BaO(100)/tetragonal GeO₂(100) was studied in r2SCAN+rVV10 with HSE06 band edges, where its VBO (BaO relative to GeO₂) equals 3.45 eV and its CBO (BaO relative to GeO₂) equals 2.93 eV.